DFT results

We ran PET-MAD-S 1.6 (machine-learned potential) on TaNbP₂ (space group P-6) and found that its bulk modulus is 139 GPa.
When Hf₂Cd (space group I4/mmm) is calculated with r²SCAN, the density of states within about 0.2 eV of the Fermi energy is 0.548 states/eV per atom and the average vF is 3.844 10⁵ m/s.
We ran GGA-PBE on SnTiSi₂O₈ (space group Cmmm) and found that its volumetric mass density is 4.968 g cm⁻³, its average nearest-neighbor distance is 1.846 angstrom, its a is 6.322 angstrom, its unit cell dimension b is 6.426 angstrom, its lattice parameter c is 5.771 angstrom and its mean distance d_avg of the 6 nearest atoms from the Ti site is 1.965 angstrom.
We ran rev-vdW-DF2 on Cr₂OSeCl₂ (space group Pmm2) and found that its cell volume per atom is 18.6 Å3/atom.
We ran GGA-PBEsol on a two-dimensional (2D) nanosheet of hafnium ditelluride and found that its density of states within about 0.2 eV of the Fermi energy is 0.303 states/eV per atom and its average in-plane Young's modulus of the sheet is 45.42 N/m.
When WMoSTe₃ (space group P3m1) (+3.6% shear strain between [11-20] and [0001]) is calculated with rVV10, the average nearest-neighbor distance is 2.661 angstrom, the minimum first-shell coordination distance d_min of Te is 2.740 angstrom and the maximum first-shell Te–neighbour separation r_max is 2.770 angstrom.
When ZrMnC (space group I-4m2) is calculated with PET-OMat-S (machine-learned potential), the second-order elastic constant C44 is 53.38 GPa.
When In₂GaAlSe₆ (space group P-6m2) is calculated with MACE-MPA-0 (machine-learned potential) (remark: without LO-TO splitting), the top zone-centre optical mode is 311 cm^-1.
When Hg₄SeTe₃ (space group P3m1) is calculated with SevenNet-l3i5 (machine-learned potential), the G_VRH is 11.05 GPa, the Young's modulus E in the Hill approximation is 29.98 GPa, the second-order elastic constant C11 is 49.91 GPa, the second-order elastic constant C12 is 31.20 GPa, the second-order elastic constant C13 is 22.72 GPa and the second-order elastic constant C33 is 61.63 GPa.
We ran r²SCAN on Fe₂Co₃Ni₃ (space group Pmmm) (+4.5% biaxial strain in the (001) plane) and found that its density of states within about 0.2 eV of the Fermi energy is 0.632 states/eV per atom, its spin polarisation of the electronic states near the Fermi level is -57.73 % and its largest local magnetic moment (spin contribution) is 3.112 Bohr magnetons.
When NaLiS2 (space group P63/mmc) (+1.5% biaxial strain in the (0001) plane) is calculated with GGA-PBEsol, the hole eff. mass (directional harmonic avg.) is 0.737 m0, the E(ε) − E(0) is 1.816 meV per atom and the average in-plane stress (tensile positive) is 1.085 GPa.
When Mg₃ZnSe₄ (space group P-6m2) is calculated with GGA-PBEsol, the hole eff. mass (directional harmonic avg.) is 0.234 m0, the G_VRH is 16.50 GPa, the Young's modulus E in the Hill approximation is 44.96 GPa, the second-order elastic constant C11 is 77.00 GPa and the second-order elastic constant C12 is 61.30 GPa.